Computed values

r2SCAN+rVV10 gives a surface Ir atom (bonded to 9 Ir, and to W of the adsorbate; 0.1 Å above the adsorbate-free surface's top heavy atom) beside reacted WOCl4 (split into Cl3OW (on Ir) and Cl (on Ir)) on clean Ir(111) surface (coverage 0.98 per nm²) (remark: other products may be lower) a shortest bond length Ir-Ir of 2.62 Å, a longest bond length Ir-Ir of 2.86 Å and a bond length Ir-W (to the adsorbate) of 2.40 Å.